Simulation summary

Crystal & Space group & System & Functional & Surface energy [J/m2] \\
\hline
BaSr2Ti2O7 & I4/mmm & (101) surface & r²SCAN & 1.1 \\
Y6Ni2Rh & Immm & (101) surface, no spin & r²SCAN & 1.1 \\
Cd2CuGaTe4 & #82 & (103) face & r²SCAN & 0.4 \\
Sc3AsTe3 & I4132 & (411) surface & r2SCAN+rVV10 & 0.8 \\
Sr-åkermanite (distrontium magnesium disilicate) & #113 & (101) face & r²SCAN & 1.1 \\
Cd2Sn2As3P & C2 & (001) surface & r2SCAN+rVV10 & 0.7 \\
Cr2S4Ti & #12 & (100) face & r²SCAN & 0.5 \\
Fe4AlGe & P3m1 & (11-20) surface & r²SCAN & 1.5 \\
YV6Sn6 & P6/mmm & (0001) surface & r2SCAN+rVV10 & 1.6 \\
HfInIr2 & #139 & (112) face & r²SCAN & 1.7 \\
C11b tungsten silicide & - & (103) face & r²SCAN & 2.6 \\
Mg3SSe2 & #9 & (13-3) face & r²SCAN & 0.6 \\